amorphous HfO2 with 6.7 OH per nm², reaction O-H* + Si3H8 → O-SiH2(SiH3)* + SiH4, 1.19 nm² cell, gas at 10 Pa
functional: transition-state theory on ωB97M-V//r2SCAN+rVV10
remark: r2SCAN+rVV10 missed its lab check on sticking probabilities; one patch of a glass that a learned potential made; with estimated vibrations
log10 of the forward rate constant from the adsorbed state (s⁻¹) at 250 °C: -0.3

clean TiN(100), reaction [C2H6N]* + RuCpEt(CO)2 → [C2H6N]Ru(C5H5)Et(CO)* + CO (RuCpEt(CO)2 = dicarbonyl(cyclopentadienyl)(ethyl)ruthenium) at a full inhibitor layer of bis(dimethylamino)dimethylsilane (bound by SiMe2(NMe2)2 → SiC4H12N* + C2H6N*; 1.1 per nm²), 1.78 nm² surface unit cell, gas-phase pressure of 10 Pa
functional: transition-state theory on rev-vdW-DF2//r2SCAN+rVV10
remark: not checked against measurements; an unconfirmed saddle; its electronic state is in doubt; with estimated vibrations
log10 of the forward rate constant from the adsorbed state (s⁻¹) at 250 °C: -11.8

clean W(110), reaction [C5H7O2]* + MoCp2H2 → H* + [C5H7O2]MoH(C5H5)2* (MoCp2H2 = bis(cyclopentadienyl)dihydridomolybdenum) at a full inhibitor layer of acetylacetone (enol) (bound by Hacac → C5H7O2* + ½ H2; 2.7 per nm²), 1.48 nm² surface unit cell, gas-phase pressure of 10 Pa
functional: transition-state theory on rev-vdW-DF2//r2SCAN+rVV10
remark: not checked against measurements; from a constrained structure, not a true saddle; with estimated vibrations
log10 of the forward rate constant from the adsorbed state (s⁻¹) at 250 °C: -40.3

methyl-terminated amorphous SiO2 with residual OH (2.8 Si-CH3 and 1.4 OH per nm²), a model of SiOCH, reaction [C4H9O3P]H* + Ru(EtCp)(dmpd) → [C4H9O3P]Ru(EtCp)* + Hdmpd (Ru(EtCp)(dmpd) = (2,4-dimethylpentadienyl)(ethylcyclopentadienyl)ruthenium) at a full inhibitor layer of butylphosphonic acid (bound by BuPO3H2 + OH* → PC4H10O3* + H2O; 0.7 per nm²), 1.45 nm² surface unit cell, gas-phase pressure of 10 Pa
functional: transition-state theory on optB88-vdW//r2SCAN+rVV10
remark: not checked against measurements; from a constrained structure, not a true saddle; one patch of a glass that a learned potential made; the slab may have a lower form; the top may be a constrained point on the way into the layer; with estimated vibrations
log10 of the forward rate constant from the adsorbed state (s⁻¹) at 250 °C: -1.7
log10(k_rev/s⁻¹) at 250 °C: 3.8
log10 γ (γ = reaction probability per collision) at 250 °C: -10.9

(0001) face of ruthenium with atomic oxygen adsorbed in one of every four hcp hollows (2×2 periodicity), reaction Ru(EtCp)2 → C14H17Ru* + H* (by C-H scission, with the H going to the surface's O; Ru(EtCp)2 = bis(ethylcyclopentadienyl)ruthenium) at a full inhibitor layer of butanethiol (bound by BuSH → C4H9S* + ½ H2; 5.7 per nm²), less one molecule per cell,, 1.76 nm² surface unit cell, gas-phase pressure of 10 Pa
functional: transition-state theory on optB88-vdW//r2SCAN+rVV10
remark: not checked against measurements; from a constrained structure, not a true saddle; the inhibitors move aside, over an unknown barrier; the reference layer relaxed to a lower form; with estimated vibrations
log10 of the forward rate constant from the adsorbed state (s⁻¹) at 250 °C: -20.9

clean Cu(111), reaction [C6H6N]* + RuCpEt(CO)2 → Et* + [C6H6N]Ru(C5H5)(CO)2 (RuCpEt(CO)2 = dicarbonyl(cyclopentadienyl)(ethyl)ruthenium) at a full inhibitor layer of aniline (bound by aniline → C6H6N* + ½ H2; 5.4 per nm²), less one molecule per cell,, 1.48 nm² surface unit cell, gas-phase pressure of 10 Pa
functional: transition-state theory on optB88-vdW//r2SCAN+rVV10
remark: not checked against measurements; a lower path may exist; a surface atom is drawn up, over an unknown barrier; from a constrained structure, not a true saddle; with estimated vibrations
log10 of the forward rate constant from the adsorbed state (s⁻¹) at 250 °C: -24.2